Simulation summary

| Compound | Symmetry | Theory | Atomic volume [Å³ per atom] |
|---|---|---|---|
| Zr3Se5Te | R3, No. 146 | rev-vdW-DF2 | 26.1 |
| Mg2AgAu3Cu10 | Cm, No. 8 | PET-MAD-S 1.6 (machine-learned potential) | 14.2 |